Computed values

When the Cd-Ga pair (Cd<sub>Ga</sub>–Ga<sub>i</sub>) in gallium nitride (charge +1, spin 1/2, about Cs symmetry) is calculated with HSE06 hybrid DFT (remark: this charge is never the stable one), the net spin on all the Cd atoms is 0.02 electrons, the net spin on all the Ga atoms is 0.42 electrons and the net spin on all the N atoms is 0.56 electrons. We ran r²SCAN on HSE06 geometries on the B-vacancy pair (B<sub>Ga</sub>–V<sub>Ga</sub>) in gallium arsenide (charge -1, spin 1, about Cs symmetry, nucleus: As with 1 B at 2.12 Å and 2 Ga at 2.50 Å, with the most spin) and found that its quadrupole coupling eQVzz/h of ⁷⁵As is 31.7 MHz and its net spin on the atom (in its Voronoi cell) is 0.365 electrons. When Ti at the Y position in cubic yttrium oxide in Ia-3, cubic (charge 0, spin 1/2, on the Y site with 6 O at a mean 2.28 Å, about S6 symmetry, nucleus: O with 1 Ti at 2.15 Å and 3 Y at 2.28 to 2.32 Å, 2.15 Å from the atom with the most spin, mean of 6 alike) is calculated with r²SCAN on HSE06 geometries, the quadrupole coupling eQVzz/h of ¹⁷O is -1.54 MHz and the net spin on the atom (in its Voronoi cell) is 0.012 electrons. When the gas-phase insertion pathway from W(CH<sub>3</sub>)<sub>6</sub> + SiCl<sub>2</sub> to W(SiCl<sub>2</sub>CH<sub>3</sub>)(CH<sub>3</sub>)<sub>5</sub> is calculated with ωB97M-V//ωB97X-D3(BJ) (ωB97X-V for some structures), the Eckart tunneling factor at the highest transition state (100 °C) is 1, the Eckart tunneling factor at the highest transition state (200 °C) is 1, the Eckart tunneling factor at the highest transition state (300 °C) is 1 and the Eckart tunneling factor at the highest transition state (400 °C) is 1. When the band of the C-O stretch of CO bonded to Ru (the higher in wavenumber of 2 such; one mode per cell) at the reacting site after the step Ru(dmbd)(CO)3 → Ru(dmbd)(CO)2* + CO (dmbd = 2,3-dimethylbutadiene) on hydroxylated alpha-Al<sub>2</sub>O<sub>3</sub> (0001) carrying 15.3 × 10¹⁴ bridging OH/cm² (1.4 nm² cell) is calculated with r²SCAN+rVV10 (remark: such values missed their lab check in r2SCAN+rVV10; the product may have lower forms), the harmonic wavenumber is 2034 cm-1 and the harmonic wavenumber with D in place of H is 2033 cm-1. When an O atom (neighbours Ga at 1.79 Å (which has 4 O), Ga at 1.82 Å (4 O), Zn at 2.10 Å (5 O); 3.01 Å from the defect) at an O vacancy (charge +2; the missing O was bonded to 3 Ga; nearest metals Ga at 2.0 Å, Ga at 2.5 Å, Ga at 3.1 Å, Ga at 3.5 Å and Ga at 3.5 Å) in amorphous gallium-zinc oxide (2:1 Ga:Zn) (1 eV broadening, energy scale calibrated to ZnO's measured peak) is calculated with r²SCAN with a full core hole (remark: not checked against measurements; a learned potential made the glass), the peak cross-section of the O K-edge absorption (1st of 3 peaks) is 0.96 Mb, the peak cross-section of the O K-edge absorption (2nd of 3 peaks) is 0.88 Mb and the peak cross-section of the O K-edge absorption (3rd of 3 peaks) is 0.34 Mb. When the Al-Bi pair (Al<sub>Ge</sub>–Bi<sub>Ge</sub>) in germanium (at the measured lattice, charge 0) is calculated with r2SCAN meta-GGA (remark: such values missed their lab check; one k-point can split like atoms by about 0.3 eV), the initial-state Ge 2p binding-energy shift from the perfect crystal (mean over 3 atoms 3.0 Å from the defect's centre) is -0.47 eV, the initial-state Ge 2p binding-energy shift from the perfect crystal (mean over 3 atoms 3.4 Å from the defect's centre) is 0.14 eV, the initial-state Ge 2p binding-energy shift from the perfect crystal (mean over 5 atoms 4.2 Å from the defect's centre) is -0.02 eV and the initial-state Ge 2p binding-energy shift from the perfect crystal (mean over 3 atoms 4.9 Å from the defect's centre) is -0.08 eV. When an O atom (bonded to 2 In and 2 Ga; to 2 In and 1 Ga without the defect; 2.38 Å from the defect) at an O vacancy holding one H (charge -1; as H on metal; the missing O was bonded to 1 In and 2 Ga; nearest metals Ga at 1.5 Å, In at 1.6 Å, Ga at 2.3 Å, Ga at 3.3 Å and In at 3.4 Å) in amorphous indium-gallium oxide (1:2 In:Ga) is calculated with LAK on r²SCAN geometries (remark: such values missed their lab check; a learned potential made the glass; metals trap two of the electrons, and in HSE06 such forms are almost never as stable as charge +1), the quadrupole coupling C_Q of ¹⁷O is -2.65 MHz.